Computed values

DFT-HSE06 predicts that HfTi₃O₈ (C2/m, monoclinic) (uniaxial [001] strain of +1.5%, laterally clamped) has a calculated electronic band gap of 3.41 eV.
DFT-PBE predicts that CsGeI₂Br (Pmmm, orthorhombic) ((001) plane strained biaxially by +2%) has a calculated electronic band gap of 1.61 eV.
HSE06@PBE gives B8 MgTe (+2% biaxial strain in (101̄0), no Poisson relaxation) a calculated electronic band gap of 1.55 eV. As measured, unstrained MgTe (phase not stated) has a band gap of 3.5 eV (approximate value).
B3LYP predicts that Sc₂Ge₂Te₅ (P3̄m1, trigonal) ((0001) plane strained biaxially by -2%) has a calculated electronic band gap of 1.40 eV.
rev-vdW-DF2 gives VMoO₅ (P4/n, tetragonal) ((001) plane strained biaxially by -2.4%) a calculated electronic band gap of 0.00 eV. As measured, unstrained VMoO5 (P4/n) has an optical gap of 0.9 eV (direct allowed extrapolation, lower of two edges, photoacoustic spectroscopy).
DFT-HSE06 predicts that GeSi3O8 (C2/m) (-1% uniaxial strain along [001]) has a calculated electronic band gap of 5.86 eV.
DFT (LDA) predicts that In₃SbP₂ (I4̄m2, tetragonal) has a calculated electronic band gap of 0.00 eV.
DFT-PBEsol predicts that GeSi₃ (R3m, rhombohedral) (-1.2% uniaxial deformation along [0001]) has a calculated electronic band gap of 0.32 eV.
HSE06@PBE gives CdHgC₂S₆ (R3̄, rhombohedral) a calculated electronic band gap of 0.97 eV.
DFT-PBEsol gives TiPdTe₂S₂ (P2/m, monoclinic) a calculated electronic band gap of 0.00 eV.
PBE+D3(BJ) gives Bi₂Se₃ (Pnma, orthorhombic) ((100) plane strained biaxially by +1%) a calculated electronic band gap of 0.86 eV. As measured, unstrained Bi2Se3 (tetradymite, R-3m) has a band gap of 0.27 eV (298 K).
PBE+D3(BJ) gives MoReSn2S8 (P3m1) (-2.4% uniaxial strain along [11-20]) a calculated electronic band gap of 0.00 eV.
DFT (LDA) predicts that Au₂InSnSb₂ (R3m, rhombohedral) has a calculated electronic band gap of 0.00 eV.
GLLB-SC gives B2 CsBr ((110) plane strained biaxially by -2.4%) a calculated electronic band gap of 8.32 eV. Experimentally, unstrained CsBr (Pm-3m) has a band gap of 7.18 eV.
DFT (LDA) predicts that FeNiBP (Pm) has a calculated electronic band gap of 0.00 eV.
HSE06@PBE gives PtHgO₂ (P2₁/c, monoclinic) (+2% uniaxial deformation along [010]) a calculated electronic band gap of 1.34 eV.